gas-phase ion-pair formation e⁻ + ZnMe(CH2tBu) → ZnMe⁻ + CH2tBu⁺ (rearranged) + e⁻; PBE0-D3(BJ)//ωB97X-D3(BJ) (remark: not checked against measurements); thermochemical onset at 0 K: 8.55 eV
gas-phase dissociative ionization e⁻ + Ni(C2Me2)(CO)2 → Ni(CO)2 + MeC≡CMe⁺ + 2 e⁻, C2Me2: 2-butyne; B2GP-PLYP-D3(BJ)//ωB97X-D3(BJ) (remark: not checked against measurements); thermochemical onset at 0 K: 11.05 eV
gas-phase dissociative electron attachment e⁻ + BEt2Cl → BEt2 + Cl⁻; CCSD(T)//ωB97X-D3(BJ) (remark: not checked against measurements); thermochemical onset at 0 K: 1.83 eV
gas-phase ion-pair formation e⁻ + n-C5H12 → nPr⁺ (rearranged) + C2H5⁻ + e⁻, parent molecule: pentane; r2SCAN-D4//ωB97X-D3(BJ) (remark: not checked against measurements); thermochemical onset at 0 K: 10.99 eV